Calculated properties

formula	space group	method	result
TiMo4B15	P-62m	PBE	average volume per atom 8.2 Å3/atom
CoO2	Pnnm	r2SCAN+U+rVV10	maximum atomic magnetic moment μ_max 0.36 Bohr magnetons; μ_0M_s 0.47 T; modulus of the electron spin polarization P(EF) 100 %; energy change from FM to the most stable non-FM ordering 27.2 meV per magnetic atom
Mn2Co3	I4/mmm	r2SCAN	net magnetic moment μ 2.34 μB/atom
LiFe2NbO6	R3	r2SCAN+U	enthalpy of formation -2.26 eV/atom
UVN3	Pnma	r2SCAN	maximum atomic magnetic moment μ_max 1.08 Bohr magnetons; μ_0M_s 0.42 T; modulus of the electron spin polarization P(EF) 90 %; energy change from FM to the most stable non-FM ordering 20 meV per magnetic atom
RhSbS	P213	r2SCAN	bulk modulus B 131 GPa
WReBeC2	R-3m	r2SCAN	enthalpy of formation -0.14 eV/atom
SmCuS2	P2_1/c	PBE	enthalpy of formation -1.39 eV/atom